Calculated properties

r2SCAN+rVV10 gives the reaction Si-C + CH3OH → Si-OCH3 + H-C of one molecule with one Si-C bond in hydrogenated a-SiC containing 42 atom % H (Si40C44H60 supercell) (at one 1.91 Å bond picked for a low transition state, with the attacked Si bonded to 1 H and 3 C, and the leaving C to 1 H and 3 Si at angles of 101°, 103° and 131° to the bond, in the product) (remark: the glass is a bond-switching model) a Bader charge of the attacked Si of 2.87 e, a Bader charge of the leaving C of -1.42 e, a Bader charge of the molecule's O of -1.38 e and a Bader charge of the transferred H of 0.00 e.
r2SCAN+rVV10 predicts that the reaction Si-CH3 + H2S → Si-SH + CH4 of one molecule with one Si-CH3 bond in porous organosilicate glass (SiCOH) with two methyl groups to three Si (modelled as Si27C18O45H54) (at one 1.84 Å bond picked as typical, with the attacked Si bonded to O at 1.62, O at 1.62, O at 1.64 and C at 1.84 Å, and the leaving C to H at 1.09, H at 1.09, H at 1.09 and Si at 1.84 Å at angles of 111°, 111° and 111° to the bond, at the transition state) (remark: the glass is a bond-switching model) has a Bader charge of the attacked Si of 3.14 e, a Bader charge of the leaving C of -0.54 e, a Bader charge of the molecule's S of -0.45 e and a Bader charge of the transferred H of 0.14 e.
r2SCAN+rVV10 predicts that the reaction Si-O + NH3 → Si-NH2 + H-O of one molecule with one Si-O bond in amorphous Hf2Si2O5N2 (at one 1.61 Å bond picked for a low product, with the attacked Si bonded to 3 O and 1 N, and the leaving O to 1 Si and 1 Hf at an angle of 97° to the bond, with the molecule beside it, before it reacts) (remark: a learned potential made the glass; other bonds change too) has a Bader charge of the attacked Si of 3.20 e, a Bader charge of the leaving O of -1.49 e, a Bader charge of the molecule's N of -1.41 e and a Bader charge of the transferred H of 0.44 e.
r2SCAN+rVV10 gives the reaction Si-CH3 + HBr → Si-Br + CH4 of one molecule with one Si-CH3 bond in Si30C10O55H30 model of organosilicate glass (SiCOH) with a methyl-to-silicon ratio of 1:3 (before the molecule arrives at one representative 1.83 Å Si–C bond, attacked Si coordinated by 3 O and 1 C, leaving C by 3 H and 1 Si at 110°, 111° and 111° to that bond) (remark: the glass is a bond-switching model) a Bader charge of the attacked Si of 3.15 e and a Bader charge of the leaving C of -0.80 e.
r2SCAN+rVV10 gives the reaction Si-O + HBr → Si-Br + H-O of one molecule with one Si-O bond in fluorinated silica glass (SiOF) at 7 at.% F (simulated as Si36F8O68) (at one 1.62 Å bond picked for a low transition state, with the attacked Si bonded to 1 F and 3 O, and the leaving O to 2 Si at an angle of 122° to the bond, with the molecule beside it, before it reacts) (remark: the glass is a bond-switching model) a Bader charge of the attacked Si of 3.27 e, a Bader charge of the leaving O of -1.62 e, a Bader charge of the molecule's Br of -0.13 e and a Bader charge of the transferred H of 0.17 e.
r2SCAN+rVV10 gives the reaction Si-Si + HCl → Si-Cl + H-Si of one molecule with one Si-Si bond in amorphous SiOₓ with x = 1.75 (modelled as Si40O70) (at one 2.35 Å bond picked for a low transition state, with the attacked Si bonded to 3 O and 1 Si, and the leaving Si to 3 O and 1 Si at angles of 102°, 103° and 132° to the bond, with the molecule beside it, before it reacts) (remark: the glass is a bond-switching model) a Bader charge of the attacked Si of 2.57 e, a Bader charge of the leaving Si of 2.34 e, a Bader charge of the molecule's Cl of -0.35 e and a Bader charge of the transferred H of 0.35 e.
r2SCAN+rVV10 predicts that the reaction Si-C + H2S → Si-SH + H-C of one molecule with one Si-C bond in non-crystalline silicon oxycarbide containing 9 atom % C but no H (simulation cell Si42C10O64) (at one 1.94 Å bond picked for a low transition state, with the attacked Si bonded to 3 O and 1 C, and the leaving C to 4 Si at angles of 106°, 110° and 114° to the bond, at the transition state) (remark: the glass is a bond-switching model) has a Bader charge of the attacked Si of 3.12 e, a Bader charge of the leaving C of -2.70 e, a Bader charge of the molecule's S of -0.24 e and a Bader charge of the transferred H of 0.16 e.
r2SCAN+rVV10 gives the reaction Si-Si + HBr → Si-Br + H-Si of one molecule with one Si-Si bond in a-Si:H with 10 at.% H (H12Si108 model) (at one 2.29 Å bond picked as typical, with the attacked Si bonded to 1 H and 3 Si, and the leaving Si to 4 Si at angles of 103°, 113° and 123° to the bond, in the product) (remark: a learned potential made the glass; other bonds change too; the attacked bond doesn't fully break) a Bader charge of the attacked Si of 0.57 e, a Bader charge of the leaving Si of -0.09 e, a Bader charge of the molecule's Br of -0.61 e and a Bader charge of the transferred H of -0.74 e.
r2SCAN+rVV10 predicts that the reaction Si-O + NH3 → Si-NH2 + H-O of one molecule with one Si-O bond in amorphous Si30B8O72 (borosilicate glass, 4 B : 15 Si) (before the reactant molecule is introduced, at a 1.61 Å bond chosen as representative, target Si bound to 4 O, leaving-group O shared by 2 Si with a bridging angle of 148°) (remark: the glass is a bond-switching model) has a Bader charge of the attacked Si of 3.28 e and a Bader charge of the leaving O of -1.64 e.
r2SCAN+rVV10 predicts that the reaction Si-H + NH3 → Si-NH2 + H2 of one molecule with one Si-H bond in Si52N56H16 supercell representing Si-rich amorphous SiN:H with 13 at% H (at one 1.48 Å bond picked as typical, with the attacked Si bonded to H at 1.48, N at 1.75, N at 1.77 and Si at 2.41 Å, and the leaving H to 1 Si, in the product) (remark: the glass is a bond-switching model; other bonds change too) has a Bader charge of the attacked Si of 2.10 e and a Bader charge of the molecule's N of -1.67 e.
r2SCAN+rVV10 gives the reaction Si-O + HCl → Si-Cl + H-O of one molecule with one Si-O bond in x = 1.5 composition of a-SiOₓ modeled by Si44O66 (before the reactant molecule is introduced, at a 1.63 Å bond chosen as representative, target Si bound to 4 O, leaving-group O shared by 2 Si with a bridging angle of 156°) (remark: the glass is a bond-switching model) a Bader charge of the attacked Si of 3.27 e and a Bader charge of the leaving O of -1.64 e.